orthorhombic Ni4Co2FeMn (Pmm2), [001] axis strained uniaxially by +1.2% / MEAM (force field) / energy relative to the unstrained cell 0.813 meV/atom / uniaxial stress, positive in tension 1.943 GPa
trigonal NiCoRuSi6 (P3m1), under +3.6% shear between [1-100] and [11-20] / PET-OMat-S (machine-learned potential) / energy relative to the unstrained cell 2.106 meV/atom / shear stress 1.378 GPa
B2 cobalt aluminide, under biaxial strain of -0.5% in the (001) plane / EAM (force field) / energy relative to the unstrained cell 0.075 meV/atom / mean in-plane stress, positive in tension -0.156 GPa
orthorhombic VTaIn2O8 (Amm2), [010] axis strained uniaxially by -2.4% / GGA-PBEsol / energy relative to the unstrained cell 3.375 meV/atom / uniaxial stress, positive in tension -3.094 GPa
tetragonal Ni6FeMn (P4/mmm), under biaxial strain of -2.25% in the (110) plane / MEAM (force field) / energy relative to the unstrained cell 12.09 meV/atom / mean in-plane stress, positive in tension -7.780 GPa
rhombohedral boron subphosphide (B6P) (R-3m), +2% (10-10) biaxial strain, out-of-plane dimension fixed / CHGNet 0.3.0 (machine-learned potential) / energy relative to the unstrained cell 5.689 meV/atom / mean in-plane stress, positive in tension 4.873 GPa
trigonal Sn5Si7 (P3m1), under biaxial strain of -0.8% in the (10-10) plane / GFN1-xTB (tight binding) / energy relative to the unstrained cell 1.151 meV/atom / mean in-plane stress, positive in tension -0.893 GPa
orthorhombic Pd3TaTi2Ge3 (Amm2), under biaxial strain of -1.5% in the (100) plane / PET-OMat-S (machine-learned potential) / energy relative to the unstrained cell 2.221 meV/atom / mean in-plane stress, positive in tension -1.275 GPa
W3MoS8, sheet, +2% uniaxial strain in its plane, at right angles to a shortest lattice vector, other dimensions held / GGA-PBEsol / energy relative to the unstrained cell 4.872 meV/atom / uniaxial stress, positive in tension 2.829 N/m
zinc-blende ZnS (F-43m), [111] axis strained uniaxially by -2% / PET-MAD-S 1.6 (machine-learned potential) / energy relative to the unstrained cell 2.933 meV/atom / uniaxial stress, positive in tension -2.372 GPa
Na4LiBr5 (I4/mmm), +1% uniaxial strain along [001], other dimensions held / r²SCAN / energy relative to the unstrained cell 0.364 meV/atom / uniaxial stress, positive in tension 0.451 GPa
monoclinic NbTaC (P2/m), under biaxial strain of +1% in the (001) plane / PET-OMat-S (machine-learned potential) / energy relative to the unstrained cell 3.545 meV/atom / mean in-plane stress, positive in tension 3.996 GPa
Hf3Nb3Al2C4 (P-3m1), -0.75% uniaxial strain along [0001] / PET-MAD-S 1.6 (machine-learned potential) / energy relative to the unstrained cell 0.678 meV/atom / uniaxial stress, positive in tension -2.069 GPa
orthorhombic Ge2N2O (Cmc2_1), under biaxial strain of +1.2% in the (100) plane / GGA-PBE / energy relative to the unstrained cell 2.092 meV/atom / mean in-plane stress, positive in tension 2.257 GPa
monoclinic SnSiGe2O8 (P2/m), under +1.12% shear between [001] and [010] / PET-MAD-S 1.6 (machine-learned potential) / energy relative to the unstrained cell 0.554 meV/atom / shear stress 1.649 GPa
tetragonal zirconium titanate (ZrTiO4) (I-4m2), under biaxial strain of +2% in the (001) plane / PET-OMat-S (machine-learned potential) / energy relative to the unstrained cell 8.405 meV/atom / mean in-plane stress, positive in tension 5.122 GPa